Simulation summary

zinc tin nitride (P-4m2)
functional: HSE06
calculated direct band gap: 1.10 eV
calculated E_g^SOC: 1.10 eV

Hf3SnO8 (Cmmm)
functional: HSE06
calculated direct band gap: 4.62 eV
calculated E_g^SOC: 4.63 eV

BaCu2O2 (I41/amd)
functional: HSE06
calculated direct band gap: 2.58 eV

CuAl2SnSiAs5 (P1)
functional: HSE06
calculated direct band gap: 1.45 eV
calculated E_g^SOC: 1.39 eV

V2P4S13 (P-1)
functional: HSE06
calculated direct band gap: 2.38 eV

Al2SbO5F (Pnma)
functional: r2SCAN
calculated direct band gap: 3.44 eV

CuGa3As2Te2 (P-4m2)
functional: HSE06
calculated direct band gap: 0.93 eV
calculated E_g^SOC: 0.76 eV

double perovskite NaLa2TaO6
functional: HSE06
calculated direct band gap: 5.91 eV
calculated E_g^SOC: 5.73 eV
density: 6.89 g cm⁻³
ΔE vs. competing phases: -2 meV per atom